Simulation summary

A (010)-oriented surface of Cu2Ni3Sn2 in Cm (3.9 Å thick layer) was studied in r2SCAN, where its work function equals 4.51 eV.
Within r2SCAN+SOC, a (11-20)-oriented surface of SrCuGe in P63/mmc (6.2 Å thick layer) is found to have a work function of 3.17 eV.